Computed values

lutetium tantalate (C2/m, #12), (110)-oriented surface, d_slab = 11.3 Å by MS1 => E_vac − E_CBM 2.20 eV
YTlSeTe (R3m) by HISS => calculated largest energy gap near the Fermi level 1.679 eV, calculated HOMO-LUMO energy gap ΔE_HL 1.679 eV
MgCdZn2S4 (I-42m), Hg substituting for Zn, 1 in 8 by SG4 => ΔE_sub 1.25 eV
Fe3Si (P63/mmc) by r2SCAN+SOC => net spin moment 1.66 μ_B/atom; vs lab value: Fe3Si (D0_3, Fm-3m): saturation moment per atom 1.27 μB (6.5 K, bulk, prepared at 800 C)
Ti4WGe3 (I4/mcm, #140) by r2SCAN => electronic DOS in a window of about ±0.4 eV centered on the Fermi energy 0.672 states/eV per atom
Ga8P2As3Sb3 (Pm) by LDA => calculated HOMO-LUMO energy gap ΔE_HL 0.000 eV
PtSTe (Pm) by r2SCAN+D3(BJ) => electronic DOS in a window of about ±0.4 eV centered on the Fermi energy 0.295 states/eV per atom
magnesium silicide (P4/nmm, #129), (100)-oriented surface, d_slab = 4.1 Å by mBEEF (remark: doubtful: so small a gap may close between the k-points) => calculated bandgap 0.06 eV; vs lab value: bulk Mg2Si (antifluorite, Fm-3m): band gap 0.78 eV (indirect, extrapolated to 0 K, electrical measurements)
Mg2PbF6 (P-31m, #162) by r2SCAN => cell volume per atom 13.8 Å3/atom
CrCo3, (0001) film, about 8 Å thick, with Ni for the outermost Co by r2SCAN (remark: doubtful: the cells may be in different spin or electronic states, so their differences needn't come from the stated change) => net spin moment 0.91 μ_B/atom
CeCo3B2 (P6/mmm), neutral Co vacancy, 36-atom cell, from the pure elements by N12 (remark: doubtful: it includes the strain energy of another functional's geometry) => energy of formation 3.03 eV
manganese orthogermanate, film, in (010) orientation,, approximately 14 Å thick, with Co on the outermost Mn sites by PBEsol => work function 5.35 eV
WMo3Se2Te6 (Cm), neutral Mo-on-Te antisite (site 5 of 6), 24-atom cell, from the pure elements by LAK (remark: doubtful: it includes the strain energy of another functional's geometry) => energy of formation 3.70 eV
Cu3SbSe4 (P-43m) by HSE06 => electronic DOS in a window of about ±0.4 eV centered on the Fermi energy 0.190 states/eV per atom
1T-tantalum disulfide, substitutional Zr impurity at the Ta site (ZrTa), 11.1% Zr-doped by rVV10 => electronic DOS in a window of about ±0.4 eV centered on the Fermi energy 0.472 states/eV per atom
Ba4Ag2N (P2_1/m, #11) by r2SCAN => lattice constant a 7.878 angstrom, lattice constant b 7.909 angstrom, c-axis length 9.438 angstrom, density ρ 4.612 g/cm^3, average nearest-neighbour interatomic distance 2.754 angstrom, angle β between the conventional lattice vectors a and c 107.4 deg
ZrTi2VN4 (F222, #22), neutral interstitial H atom (H(i)), supercell size: 32 atoms by PBEsol => electronic DOS in a window of about ±0.4 eV centered on the Fermi energy 0.489 states/eV per atom, total spin magnetic moment of the cell 0.003 μ_B, maximum spin magnetic moment on a single atom 0.750 μ_B
Al2SiSe (I-42d), (110) surface, 6.0 Å film by r2SCAN => work function 5.08 eV
Y6RuGa2 (P-62m), (10-10) surface, 6.7 Å film by optPBE-vdW => electronic DOS in a window of about ±0.2 eV centered on the Fermi energy 1.362 states/eV per atom
PtNiZn3 (C2/c, #15), (001)-oriented surface, d_slab = 8.6 Å by PBEsol => work function 4.87 eV
Sc3Au2Cu (P4/mmm, #123), (110)-oriented surface, d_slab = 9.4 Å by HSE06 => electronic DOS in a window of about ±0.2 eV centered on the Fermi energy 0.661 states/eV per atom
Cs2PdSe2 (Pbam, #55) by vdW-DF3-opt1 => average electron effective mass 0.72 m₀
Ti6CuZn (P4/mmm, #123), neutral vacant Ti site (VTi) (next to 8 Ti and 4 Zn), supercell size: 32 atoms by PBEsol => electronic DOS in a window of about ±0.4 eV centered on the Fermi energy 1.397 states/eV per atom
W2Co3Ni3 (R32, #155), (10-10)-oriented surface, d_slab = 9.7 Å by r2SCAN => calculated bandgap 0.00 eV